Computed values

Q: What does LDA give for the Tl-Ga-Bi compound TlGaBi$_{2}$ (#123) (remark: doubtful)?
A: The average electron speed at the Fermi level is 6.295 10⁵ m/s.